Task: estimate the DFT (PBEsol) result for K2NiF4-type Rb2MgF4 (I4/mmm, no. 139) (ε_[100] = +1%, uniaxial) (remark: without LO-TO splitting).
Answer: ω_max(Γ) 418 1/cm

Q: What does PET-OMat-S (machine-learned potential) give for In2GaAl2Sb5 (Imm2, no. 44)?
A: The VRH shear modulus G is 22.88 GPa, the VRH-averaged elastic modulus E is 58.17 GPa, the ν_VRH is 0.271, the Vickers hardness (empirical model) is 3.455 GPa, the speed of sound (longitudinal, polycrystalline) is 3.853 km s⁻¹ and the vt (polycrystal) is 2.159 km s⁻¹.

Q: What does DFT (PBEsol) give for LaAsO3 (R3m)?
A: The VRH shear modulus G is 12.47 GPa, the VRH-averaged elastic modulus E is 34.63 GPa, the elastic constant C11 is 124.7 GPa, the elastic constant C12 is 93.86 GPa and the elastic constant C13 is 42.74 GPa.

Q: What does r2SCAN meta-GGA give for NbIr3 (Pm-3m, no. 221) (ε_[110] = +1%, uniaxial) (remark: without LO-TO splitting)?
A: The ω_max(Γ) is 171 1/cm.

Q: What does r2SCAN meta-GGA give for IrSnTe (P21/c, no. 14) (biaxially strained by -3% in the (001) plane)?
A: The volume per atom is 21.8 Å3/atom.

Q: What does HSE06 hybrid DFT give for YNb2Ru3 (P4/mmm, no. 123) (remark: doubtful: it includes the strain energy of another functional's geometry)?
A: The formation enthalpy is -0.46 eV per atom.

Q: What does PET-OMat-S (machine-learned potential) give for SnGeSe4 (C2, no. 5) (ε_[100] = -2%, uniaxial)?
A: The lowest zone-centre optic mode frequency (negative when imaginary) is 41.94 1/cm.

Q: What does DFT (PBEsol) give for Sb2Se3 (P21/m) (remark: doubtful: the gap is so narrow that the bands may be crossed or inverted)?
A: The calculated band-gap energy is 0.02 eV.
Experiment gives Sb2Se3 (phase not stated) a band gap of 1.2 eV (direct, approximate).

Task: estimate the DFT-LDA result for TiPdGe (P-62m, no. 189) (ε_[11-20] = +1%, uniaxial).
Answer: average DOS within approximately ±0.2 eV of the Fermi level 0.539 states/eV per atom

Task: estimate the DFT-LDA result for ZrGaAl (Pmma, no. 51).
Answer: average DOS within approximately ±0.2 eV of the Fermi level 0.343 states/eV per atom

Q: What does HSE06 hybrid DFT give for Cu2Al3 (I4/mmm, no. 139)?
A: The average DOS within approximately ±0.2 eV of the Fermi level is 0.292 states/eV per atom.

Q: What does DFT (PBEsol) give for Al3BN2P2 (P-4m2, no. 115) (biaxially strained by +1.6% in the (001) plane)?
A: The volume per atom is 13.0 Å3/atom.

Task: estimate the MACE-MPA-0 (machine-learned potential) result for Fe2Co (I4/mmm, no. 139) (remark: without LO-TO splitting).
Answer: ω_max(Γ) 279 1/cm

Task: estimate the DFT (PBEsol) result for In3BP3Sb (P3m1, no. 156).
Answer: volume per atom 23.7 Å3/atom

Q: What does MACE-MPA-0+D3(BJ) (machine-learned potential) give for RbK2LaBr6 (R3, no. 146) (biaxially strained by -1% in the (0001) plane)?
A: The volume per atom is 40.6 Å3/atom.

Task: estimate the r2SCAN meta-GGA result for Cu3AlS4 (I-42m, no. 121) (+2.25% uniaxial deformation along [001], cell otherwise fixed) (remark: without LO-TO splitting).
Answer: ω_max(Γ) 417 1/cm

Task: estimate the vdW-DF3-opt2 result for Ca6S5Se (C2/m, no. 12) (ε_[100] = -3%, uniaxial).
Answer: calculated band-gap energy 2.00 eV

Q: What does HSE06 hybrid DFT give for Mg3Sc4Zr (P4/mmm) (remark: doubtful: it includes the strain energy of another functional's geometry)?
A: The formation enthalpy is -0.04 eV per atom.

Task: estimate the vdW-DF-cx result for ZrRh2Au (P4/mmm).
Answer: calculated band-gap energy 0.00 eV

Task: estimate the B3PW91 result for Cd3WN4 (I-42m, no. 121).
Answer: calculated smallest direct gap 3.237 eV

Task: estimate the DFT-LDA result for Cu2ZnTiS2Se2 (Fmm2, no. 42).
Answer: volume per atom 19.3 Å3/atom

Task: estimate the DFT-LDA result for ZrN (P-62m, no. 189) (constrained to the ZrO lattice).
Answer: average DOS within approximately ±0.2 eV of the Fermi level 0.598 states/eV per atom

Q: What does HSE06 hybrid DFT give for TiMoCu2 (Imm2)?
A: The calculated band-gap energy is 0.00 eV.

Q: What does r2SCAN meta-GGA give for AgInGa4Te4Se4 (P-42m)?
A: The me* is 0.13 m₀.

Q: What does HSE06 hybrid DFT give for Hf3S (R-3c) (on the lattice of Ti3S)?
A: The average DOS within approximately ±0.2 eV of the Fermi level is 0.310 states/eV per atom.

Task: estimate the HISS result for HgCd3S2Se2 (R3m).
Answer: volume per atom 21.5 Å3/atom

Task: estimate the r2SCAN meta-GGA result for Ag2GaInS4 (I-4).
Answer: elastic constant C33 74.03 GPa, elastic constant C44 21.85 GPa, ν_VRH 0.377, speed of sound (longitudinal, polycrystalline) 4.253 km s⁻¹, vt (polycrystal) 1.890 km s⁻¹ and θD from the mean sound velocity 223.2 K

Task: estimate the SevenNet-0 (machine-learned potential) result for Al4AsSe3 (I4/mmm, no. 139) (constrained to the Al4AsS3 lattice).
Answer: lowest zone-centre optic mode frequency (negative when imaginary) 41.46 1/cm

Task: estimate the HSE06 hybrid DFT result for K2CdThTe2S2 (P2/m).
Answer: me* 0.53 m₀

Task: estimate the r2SCAN meta-GGA result for Sc3PdGa3Ge2 (P-62m, no. 189).
Answer: basal-plane ρe-ph at room temperature 52.04 μΩ cm, phonon-induced electrical resistivity in the c direction at room temperature 75.68 μΩ cm, e-ph coupling constant 0.513 and conduction-electron mean free path at room temperature 4.382 nm

Q: What does r2SCAN meta-GGA give for Zr3FeRh2 (P4/mmm, no. 123) (remark: without LO-TO splitting)?
A: The ω_max(Γ) is 215 1/cm.

Task: estimate the DFT (PBEsol) result for Y2Fe4Si3Ge (Amm2, no. 38) (biaxially strained by -1.2% in the (001) plane).
Answer: volume per atom 14.5 Å3/atom